When FeMg2Na2H8 (space group Pbam) is calculated with r2SCAN, the phonon contribution to the Helmholtz free energy (T = 50 K) is 136 meV atom⁻¹, the phonon contribution to the Helmholtz free energy (T = 100 K) is 135 meV atom⁻¹, the phonon contribution to the Helmholtz free energy (T = 200 K) is 129 meV atom⁻¹, the phonon contribution to the Helmholtz free energy (T = 298 K) is 119 meV atom⁻¹, the phonon contribution to the Helmholtz free energy (T = 600 K) is 61 meV atom⁻¹ and the phonon contribution to the Helmholtz free energy (T = 1000 K) is -61 meV atom⁻¹.